1. TaNb7 in No. 139, neutral interstitial N, 32-atom host supercell: GAM mean density of states in a window of roughly ±0.4 eV centred on EF 1.263 states/eV per atom